DFT results

Formula  System  Theory  Remark  z − z(top heavy atom of the adsorbate-free surface) [Å]
bare diamond(100), with symmetric dimers (2×1)  Mo atom (bonded to 2 O and 2 Cl, and to 2 C of the surface) of intact adsorbed MoO2Cl2, coverage 0.99 per nm²  r2SCAN+rVV10  partly dissociated, with a bond stretched by over 18%  2.0